formula; symmetry; system; theory; IP [eV]
GdAsO3; Pnma; (001) surface; r²SCAN; 5.71
(121) orthorhombic perovskite F3HgK surface; -; -; r²SCAN; 6.64
LaI2Cl; P21/m; (100) surface; r²SCAN+rVV10; 6.90
(11-20) Be27PoS26 surface; #160; -; r²SCAN; 5.96
BeGa2O4; Pnma; (121) surface; r²SCAN; 7.15
(11-1) PdSe2Th surface; #14; -; r²SCAN; 5.20
(001) Al4GeNiO9 surface; #2; -; r²SCAN+U; 6.36
(131) Hf3N6Sc2 surface; #12; -; r²SCAN; 4.18
(021) CuGa2O6P surface; #12; -; r²SCAN; 4.85
(010) AlCuS2 surface; #33; -; r²SCAN+rVV10; 5.64
(100) AsOsPSi surface; #62; -; r²SCAN; 5.10
(001) O8Si3Sr2 surface; #14; -; r²SCAN; 4.95